Simulation summary

HSE06 band edges on the r²SCAN+rVV10 line-up run on shorted metal-ferroelectric-metal structure of Pca2_1 Hf₀.₅Zr₀.₅O₂(001) with Mo(110) as top and bottom electrodes, 8 cation planes thick, ordered alloy, bcc Mo strained to fit the film, single domain, polarization counted from cubic fluorite, with Sn in place of all the outermost cations at its top interface, polarized away from the top interface (remark: this method missed its lab check; an interface reacted) finished: φ_Bn at the interface where P points from the electrode into the film = 2.80 eV, φ_Bn at the interface where P points from the film into the electrode = 1.92 eV, Schottky barrier for holes Φ_Bp (P away from the contact) = 2.95 eV, hole SBH at the interface on the head side of the polarization vector = 3.83 eV
BEEF-vdW on rescaled rev-vdW-DF2 geometries run on subsurface interstitial C under the Al-terminated NiAl(100) surface, 1.5 C atoms/nm², most stable site 2.15 to 4.3 Å deep (remark: the same calculation in rev-vdW-DF2 missed its lab check on pure metals; the clean slab may be magnetic) finished: absorption energy E_abs (C from gaseous CH₄ minus 2 H₂, negative values exothermic) = 4.04 eV
DFT-HSE06 run on bilayer of a-Al₂O₃ on top of a-InGaZn₄O₇, Zn atom (bonded to 2 O at 2.00 to 2.15 Å and 1 Al at 2.77 Å; 1.2 Å from the defect's centre; 0.6 Å into the amorphous InGaZn4O7 from the interface) at an O vacancy (charge 0; 0.1 Å into the amorphous Al2O3 from the interface) in a stack (remark: one small model of the interface; includes a wider rearrangement of the stack) finished: ground-state IAO charge of Zn = 0.99 e
r²SCAN on HSE06 geometries run on 4H-SiC, Be–Ga complex (Be_Si–Ga_Si), 4H polytype, charge 0, spin 1/2, on the hexagonal site of Si and the hexagonal site of Si, about C1 symmetry (remark: not fully relaxed; probably depends on the cell's size) finished: total spin population on the Be atoms = 0.02 electrons, total spin population on the C atoms = 0.95 electrons, total spin population on the Ga atoms = 0.00 electrons, total spin population on the Si atoms = 0.02 electrons
r²SCAN molecular dynamics run on H-terminated Si(110) (one H per surface Si) after addition of 3.2 HF per nm², recoil ejection of SiH2F from the surface, kick along the outward normal to the group SiH2F as a whole, which has 1 Si-Si bond to the surface and whose Si lies 0.95 Å below the highest atom, 1.25 nm² cell at 0 K, one trajectory after a recoil of 5.3 eV finished: force on SiH₂F at 11.8 fs (positive back toward the surface) = 1.89 eV/Å, force on SiH₂F at 23.8 fs (positive back toward the surface) = 2.06 eV/Å, force on SiH₂F at 38.8 fs (positive back toward the surface) = 1.89 eV/Å, force on SiH₂F at 55.3 fs (positive back toward the surface) = 1.77 eV/Å, force on SiH₂F at 77.8 fs (positive back toward the surface) = 1.42 eV/Å, force on SiH₂F at 109.3 fs (positive back toward the surface) = 0.36 eV/Å
r²SCAN on HSE06 geometries run on monoclinic HfO₂ (P2₁/c, No. 14), Y–Zr complex (Y_Hf–Zr_Hf), charge +1, spin 1, about C1 symmetry, nucleus: Hf with 7 O at 2.06 to 2.18 Å, 2.17 Å from the atom with the most spin (remark: the isotropic part lacks core polarization) finished: ¹⁷⁷Hf isotropic hyperfine parameter a_iso = -8.69 MHz, ¹⁷⁷Hf anisotropic hyperfine parameter b (A∥ = a + 2b) = -0.27 MHz
DFT-r2SCAN run on amorphous Ga₂O₃, O atom (bonded to 3 Ga; 2.92 Å from the defect) (the lower in coupling of 2 such) at an O vacancy holding two H (charge +2; as one H on metal and a hydroxyl; the missing O was bonded to 3 Ga; nearest metals Ga at 1.8 Å, Ga at 1.9 Å, Ga at 2.3 Å, Ga at 3.0 Å and Ga at 3.7 Å) (remark: such values missed their lab check; a learned potential made the glass) finished: ¹⁷O QCC (C_Q) = 5.63 MHz, EFG asymmetry parameter η = 0.24
DFT-HSE06 run on α-quartz SiO2 (P3221), Al on Si's site next to Sn on Si's site, charge +1, spin 1, about C1 symmetry, nucleus: O with 1 Si at 1.68 Å and 1 Al at 1.79 Å, 2.76 Å from the atom with the most spin (remark: HSE06, which gave the structure, may spread the hole too far) finished: isotropic part of the ¹⁷O hyperfine tensor = -21.6 MHz, ¹⁷O anisotropic HFCC A_aniso (A∥ = A_iso + 2A_aniso) = -55.7 MHz, ¹⁷O quadrupolar coupling constant C_Q = -11.8 MHz, EFG asymmetry parameter η = 0.57, spin-up minus spin-down electron count in the atom's Voronoi cell = 0.727 electrons, s-projected spin magnetization within the atom's PAW sphere = 0.011 electrons